DFT results

* tetragonal Cu<sub>3</sub>Ag<sub>3</sub>Sn<sub>2</sub> (P4mm): PET-OMAD-S (machine-learned potential) (remark: without LO-TO splitting) top optical phonon 166 cm⁻¹
* CsCl-type MgPd, uniaxially strained by +3% along [001]: EAM (force field) (remark: without LO-TO splitting) top optical phonon 289 cm⁻¹
* rhombohedral graphite (C) (R-3m), biaxially strained by +1.5% in the (0001) plane: rev-vdW-DF2 (remark: without LO-TO splitting) top optical phonon 1466 cm⁻¹ [experimental value: unstrained C (diamond, Fd-3m): highest zone-centre phonon = 1332.3 cm⁻¹ (triply degenerate, only first-order mode, Raman)]
* CuAuSn8 (C222): GGA-PBE (remark: without LO-TO splitting) top optical phonon 144 cm⁻¹
* cubic SrMgTi<sub>2</sub>O<sub>6</sub> (Fm-3m): MACE-MPA-0 (machine-learned potential) (remark: without LO-TO splitting) top optical phonon 858 cm⁻¹
* CrMoN2 (Pmm2): MACE-MPA-0 (machine-learned potential) (remark: without LO-TO splitting) top optical phonon 536 cm⁻¹
* hexagonal Ba<sub>2</sub>MgTe<sub>3</sub> (P-6): PET-OMat-S (machine-learned potential) (remark: without LO-TO splitting) top optical phonon 278 cm⁻¹
* rhombohedral ordered ZnS<sub>0.5</sub>Te<sub>0.5</sub> (R3m), uniaxially strained by +2.25% along [0001]: vdW-DF-cx (remark: without LO-TO splitting) top optical phonon 282 cm⁻¹